Task: estimate the RPBE//rev-vdW-DF2 result for the reaction cyclo[CH(SiI2)CHCHCHCH]* → cyclo[CH(SiI)CHCHCHCH]* + I* on Si-terminated CoSi2(111) (remark: not checked against measurements).
Answer: ΔE of reaction with adsorbates at infinite separation -0.51 eV